Calculated properties

When the reaction F* + Hf(NMe2)4 → NMe2* + HfF(NMe2)3 (Hf(NMe2)4 = tetrakis(dimethylamido)hafnium) on a-HfO<sub>2</sub> with 6.7 F/nm² (1.19 nm² cell, gas at 10 Pa) is calculated with transition-state theory on HSE06-D3(BJ)//r2SCAN+rVV10 (remark: not checked against measurements; one patch of a glass that a learned potential made; the slab has a lower form), the activation energy from the local Arrhenius slope for gaseous product desorption at 250 °C is 2.05 eV and the log10 of the desorption rate constant of the gaseous product in s⁻¹ at 250 °C is 1.7.